Calculated properties

Task: estimate the r2SCAN+rVV10 shifted to the HSE06 gap result for Zn(HF)₂(AsF₆)₂ (space group P-1).
Answer: zero-frequency electronic refractive index 1.42, high-frequency dielectric constant 2.03, refractive index at a wavelength of 589 nm 1.43, long-wavelength refractive-index anisotropy 0.027, refractive-index anisotropy at 589 nm 0.027 and Abbe's number 97

Q: What does DFT (r2SCAN) give for Na₂CePaS₄ (space group P2/m)?
A: The atomic volume is 24.1 Å³/atom.

Q: What does r2SCAN+rVV10 give for C₃₃H₂₄N₄ (space group P1)?
A: The mean atoms-in-molecules (AIM) charge on C is 0.11 e, the mean atoms-in-molecules (AIM) charge on H is 0.06 e and the mean atoms-in-molecules (AIM) charge on N is -1.28 e.

Q: What does DFT (r2SCAN) give for Ba3Ga3Ge2 (space group Cmcm)?
A: The reflectance at 450 nm is 45 %, the reflectance at 550 nm is 45 %, the reflectance at 633 nm is 45 % and the reflectance at 650 nm is 45 %.

Q: What does r2SCAN+rVV10 give for Td-WTe₂?
A: The resistivity–mean free path product along the worst axis is 403 ×10⁻¹⁶ Ω m².

Q: What does hybrid DFT (HSE06) give for Rb₂NbBr₅Cl (space group I4mm)?
A: The computed lowest direct bandgap is 1.53 eV.

Task: estimate the DFT (r2SCAN) result for Pd₃Pt (space group P-6m2).
Answer: site-projected magnetic moment of Pt 0.40 μ_B

Q: What does r2SCAN+U give for stibivanite-2M (VSb₂O₅)?
A: The computed volume deformation potential of the minimum direct band gap is 1.25 eV, the volume dependence of the magnetic moment, ∂ln m/∂ln V is 0.10 and the bulk modulus is 22.1 GPa.

Q: What does r2SCAN+U give for α-Fe₂O₃?
A: The mean Bader atomic volume of iron is 7.7 Å³ and the mean Bader atomic volume of oxygen is 11.8 Å³.

Q: What does hybrid DFT (HSE06) give for Cs2RbInBi2 (space group Ibam)?
A: The computed band-gap energy is 0.75 eV.

Q: What does DFT (r2SCAN) give for Sc₄SnCBi (space group Cmcm)?
A: The rigidity modulus is 47.5 GPa, the Young's modulus E is 119 GPa, the lateral contraction ratio ν is 0.25, the calculated density is 5.73 g/cm^3, the bulk modulus is 80.4 GPa and the elastic anisotropy (universal index) is 1.1.

Task: estimate the DFT (r2SCAN) result for Ag₂Cr₂O₇ (space group P-1).
Answer: computed volume deformation potential of the minimum direct band gap 1.60 eV and bulk modulus 36.6 GPa

Task: estimate the DFT (r2SCAN) result for CaMgSi2O6 (space group C2/c).
Answer: n(Si 3p) per atom summed over filled states 0.9, occupied Si 3p band centre relative to the VBM -4.09 eV, n(O 2p) per atom summed over filled states 5.3 and occupied O 2p band centre relative to the VBM -2.29 eV

Q: What does r2SCAN+rVV10 give for Sc₂OCl₂ (space group C2/m)?
A: The formation energy relative to the convex hull is 13 meV/atom, the E_coh per atom is 5.47 eV per atom and the calculated density is 3.00 g/cm^3.

Q: What does DFT (r2SCAN) give for BaAcGa3O7 (space group Cmm2)?
A: The formation energy relative to the convex hull is 0.0 meV/atom, the E_coh per atom is 5.51 eV per atom, the calculated density is 6.12 g/cm^3 and the ΔEf with SOC is -2.680 eV per atom.

Task: estimate the DFT (r2SCAN) result for MgNb₂Ru₃ (space group P4/mmm).
Answer: 400–700 nm absorption cross section per volume of a sphere in water in the small-particle limit 7.6 μm²/μm³ and 700–1350 nm absorption cross section per volume of a sphere in water in the small-particle limit 2.9 μm²/μm³